Calculated properties

rev-vdW-DF2 gives Ru(CH2CHCHCH2) adsorbed on Ru(10-15) precovered with 8.9 O per nm² (1.35 nm² cell) (remark: this method missed its lab check on clean surfaces; the layer rearranges into a higher form than its reference, and a lower one may exist; the search may have missed a lower arrangement of the layer; it binds differently on the clean surface) a change in adsorption energy from the clean surface (positive if weaker) of 1.40 eV.
optB88-vdW//rev-vdW-DF2 predicts that SiH3SiH2 adsorbed on Mo(321) precovered with 6.3 I per nm² (1.11 nm² cell) (remark: the same calculation in rev-vdW-DF2 missed its lab check on clean surfaces; the layer rearranges into a higher form than its reference, and a lower one may exist; an adsorbate has partly split; an adsorbed state may be short-lived) has a change in adsorption energy from the clean surface (positive if weaker) of 1.67 eV.